crystal; system; method; CQ(⁶⁷Zn) [MHz]; integrated spin magnetization in the atom's Voronoi volume [electrons]
ZnO; O interstitial (O_i), charge +1, spin 1/2, about C1 symmetry, nucleus: Zn with 4 O at 1.91 to 2.07 Å, 2.07 Å from the atom with the most spin; r2SCAN on HSE06 geometries; 40.0; 0.015